DFT results

Crystal; Symmetry; Method; Remark; ΔE_mix vs. Pm MgZn3STe3 and Pm MgCd3STe3 [meV atom⁻¹]
MgZn2CdSTe3; Pm, monoclinic; LAK; doubtful: it includes the strain energy of another functional's geometry; -21.03